DFT results

CuBSeS [P-4, no. 81], 2 + 2 superlattice
functional: SevenNet-0+D3(BJ) (machine-learned potential)
bulk modulus: 106 GPa

HfTi2N [Cmc21, no. 36]
functional: DFT-r2SCAN
heat of formation: -1.1 eV/atom